First-principles data

Formula & System & Theory & Remark & Coverage-induced change in adsorption energy from the clean surface (positive if weaker) [eV] \\
\hline
CHOH(ads) on Ru(10-15) at a preadsorbed p-cymene coverage of 0.6 nm⁻² & 1.69 nm² cell, cymene: p-cymene & r2SCAN+rVV10//rev-vdW-DF2 & the same calculation in rev-vdW-DF2 missed its lab check on clean surfaces; the search may have missed a lower arrangement of the layer; the clean surface's cell may differ in width & -0.01 \\
NO adsorbed on Mo(110) precovered with 2.9 (CH3)3CN per nm² & 1.75 nm² cell & rev-vdW-DF2 & this method missed its lab check on clean surfaces; the clean surface's cell may differ in width & 0.02 \\
I* on Si-terminated TaSi2(10-12) pre-covered with 11.8 Si nm⁻² & 1.53 nm² cell & optB88-vdW//rev-vdW-DF2 & the same calculation in rev-vdW-DF2 missed its lab check on clean surfaces; the surface itself rearranges & 0.10 \\